| formula | system | method | remark | result |
|---|---|---|---|---|
| amorphous Al2O3 with 7.2 OH per nm² | reaction O-H* + Hf(MeCp)2Me2 → O-Hf(MeCp)Me2* + MeCpH (Hf(MeCp)2Me2 = dimethylbis(methylcyclopentadienyl)hafnium), 2.22 nm² cell | optB88-vdW//r²SCAN+rVV10 | r2SCAN+rVV10 missed its lab check on barriers; one patch of a glass that a learned potential made; the slab has a lower form | TS energy relative to separated reactants -0.41 eV |
| bare ruthenium(0001) | reaction Ru(tmm)(CO)3 → Ru(tmm)(CO)2* + CO* (Ru(tmm)(CO)3 = tricarbonyl(trimethylenemethane)ruthenium) at a full inhibitor layer of benzotriazole (bound by benzotriazole → C6H5N3*; 1.9 per nm²), 1.57 nm² cell | optB88-vdW//r²SCAN+rVV10 | not checked against measurements; from a constrained structure, not a true saddle; the inhibitors move aside, over an unknown barrier | TS energy relative to separated reactants -1.88 eV; transition-state destabilization by the inhibitor (positive if raised), inhibited minus uninhibited surface at their respective best sites 1.27 eV |
| bare tungsten(110) | reaction AcOH → C2H3O2* + H* (by C-H scission; AcOH = acetic acid), 1.13 nm² cell | optB88-vdW//r²SCAN+rVV10 | r2SCAN+rVV10 missed its lab check on barriers | TS energy relative to separated reactants -0.84 eV |
| bare Mo(110) | reaction [CH3S]* + MoCl5 → Cl* + [CH3S]MoCl4 at a full inhibitor layer of methanethiol (bound by MeSH → CH3S* + ½ H2; 7.8 per nm²), 1.54 nm² cell | optB88-vdW//r²SCAN+rVV10 | not checked against measurements; from a constrained structure, not a true saddle | TS energy relative to separated reactants -0.20 eV |